DFT results

- otherwise H-covered Si(001)-2×1, reaction BH3(g) → BH2* + H* (dissociative adsorption) at the two atoms of one dimer (bare Si and bare Si), 2.36 nm² cell: r2SCAN+rVV10 (remark: the saddle covers only a later part of the step) transition-state interatomic distance of the B–Si bond made in the reaction 1.98 Å, transition-state interatomic distance of the H–Si bond made in the reaction 1.53 Å, TS bond length of the B–H bond that is cleaved 1.87 Å, lower limit of the transition-state imaginary frequency 306 cm⁻¹